Calculated properties

crystal; system; functional; remark; total-energy difference E_tot − E_tot(polar) [meV per 10-atom cell]
ML CuInP2S6 (CuInP2S6 prototype); at +2% biaxial strain, in a form with the mobile ion in the middle plane, moved towards the other metal, on the polar form's lattice; r2SCAN+rVV10; not checked against measurements; 247.91
CuInP2S6-type monolayer of CuInP2Se6; in a form with the mobile ion in the middle plane, moved towards the other metal, on the polar form's lattice; DFT (LDA); not checked against measurements; 57.76